| Compound | Symmetry | Method | Result |
|---|---|---|---|
| Ca2CoNi2As3 | Immm | r2SCAN | closest Ni–As contact distance 2.25 Å; closest Co–As contact distance 2.30 Å; closest Ca–As contact distance 3.01 Å; closest Ca–Ni contact distance 3.08 Å |
| CuAuAl4 | P4/mmm | r2SCAN | closest Cu–Al contact distance 2.49 Å; closest Au–Al contact distance 2.61 Å |
| MgNi3Ge2 | P6_3/mmc | r2SCAN | closest Ni–Ge contact distance 2.34 Å; closest Mg–Ni contact distance 2.74 Å |
| Nb6IrAu | Pm-3 | r2SCAN | closest Nb–Nb contact distance 2.54 Å; closest Nb–Ir contact distance 2.88 Å; closest Nb–Au contact distance 2.91 Å |
| Ba2AuAl6Si4 | R-3m | r2SCAN | closest Al–Si contact distance 2.54 Å; closest Au–Al contact distance 2.59 Å; closest Ba–Si contact distance 3.32 Å |
| BaZn3Ge2 | C2/m | r2SCAN | closest Zn–Ge contact distance 2.51 Å; closest Ba–Ge contact distance 3.37 Å |
| La2CuGe3 | Pmm2 | r2SCAN | closest Cu–Ge contact distance 2.37 Å; closest Ge–Ge contact distance 2.49 Å; closest La–Ge contact distance 3.20 Å; closest La–Cu contact distance 3.24 Å |
| C7H7N3O6 | P-1 | r2SCAN+rVV10 | closest C–C contact distance 1.36 Å |
| Tl2ScIO8 | Cmmm | r2SCAN | closest I–O contact distance 1.88 Å; closest Sc–O contact distance 2.00 Å; closest Tl–O contact distance 2.15 Å |
| NaCaPaO4 | Imma | r2SCAN | closest Pa–O contact distance 2.08 Å; closest Ca–O contact distance 2.35 Å; closest Na–O contact distance 2.40 Å |
| La2PdAgZn4 | Amm2 | r2SCAN | closest Zn–Zn contact distance 2.57 Å; closest Pd–Zn contact distance 2.73 Å; closest Ag–Zn contact distance 2.76 Å; closest La–Pd contact distance 2.87 Å; closest La–Ag contact distance 2.96 Å |
| K4RhIr3Se8 | R-3m | r2SCAN | closest Ir–Se contact distance 2.53 Å; closest Rh–Se contact distance 2.54 Å; closest K–Se contact distance 3.23 Å |